DFT results

crystal & space group & system & functional & remark & result \\
\hline
CdPbAs2 & I-42d & neutral Cd vacancy, 32-atom cell & DFT (r2SCAN) & - & computed E$_{gap}$ (HOMO-LUMO) 0.000 eV \\
wurtz-stannite Cu$_{2}$ZnSiS$_{4}$ & - & Cr$_{Zn}$, 1 in 4 & hybrid DFT (HSE06) & - & computed E$_{gap}$ (HOMO-LUMO) 1.532 eV; net spin magnetization integrated over the cell 4 Bohr magnetons; largest single-site spin moment (m$_{max}$) 3.502 Bohr magnetons \\
inverse perovskite Ti$_{3}$InN & - & Cl$_{N}$, 11.1% Cl & DFT-PBEsol & doubtful: the moment doesn't fit the electron count, so bands are partly filled on this k-mesh & computed E$_{gap}$ (HOMO-LUMO) 0.000 eV \\
PbSn$_{3}$Te$_{4}$ & Cmmm & In$_{Sn}$ (site 1 of 2), 1 in 12 & hybrid DFT (HSE06) & - & computed E$_{gap}$ (HOMO-LUMO) 0.000 eV \\
In$_{2}$AsSb & Pm & - & hybrid DFT (HSE06) & - & computed E$_{gap}$ (HOMO-LUMO) 0.053 eV \\
Li$_{4}$NpO$_{5}$ & I4/m & - & EV93 & - & computed E$_{gap}$ (HOMO-LUMO) 1.134 eV \\
Sr$_{3}$Bi$_{2}$ & R-3 & - & hybrid DFT (HSE06) & - & computed E$_{gap}$ (HOMO-LUMO) 0.126 eV \\
CrMnO$_{4}$ & Cmcm & In$_{Cr}$, 1 in 6 & r2SCAN+rVV10 & not the ground state & computed E$_{gap}$ (HOMO-LUMO) 0.000 eV \\